Computed values

Formula & Space group & Functional & Total magnetic moment per atom [Bohr magnetons per atom] \\
\hline
rhombohedral CuNiTi$_2$O$_6$ & R3, no. 146 & GGA-PBE & 0.30 \\